Computed values

With DFT (r2SCAN), we obtain for orthorhombic IrTbGe [Pnma] a unscreened plasma energy of free electrons of 2.87 eV, a least unscreened plasma energy over polarisations of 2.41 eV, a lowest plasmon of 17.26 eV, a sunlight absorbed by an opaque piece of 52 %, a daylight through a 10 nm film of 31 % and a width of hyperbolic range of 0.00 eV.
Calculations on monoclinic SnAg$_6$Mg$_2$ [C2/m] with DFT (r2SCAN) yield an electrons per atom (filled shells, Ag 4d) of 9.9, a band centre from the Fermi level (filled shells, Ag 4d) of -5.15 eV, an electrons per atom (filled shells, Sn 5s) of 1.7, a band centre from the Fermi level (filled shells, Sn 5s) of -7.62 eV, an electrons per atom (filled shells, Sn 5p) of 3.7 and a band centre from the Fermi level (filled shells, Sn 5p) of -3.18 eV.